1. tetragonal barium tritelluride [P-42_1m, No. 113]: r2SCAN with spin–orbit coupling SOC-induced valence-band spin splitting 2 meV, k-linear spin-splitting coefficient of the valence band 0.10 eV Å, energy separation of the spin-split conduction bands 23 meV
2. C12H6Cl2N4O5 [P-1]: r2SCAN+rVV10 m*h (13° off [1−10]) 3.0 m_0, mh* (18° from c*) 10 m_0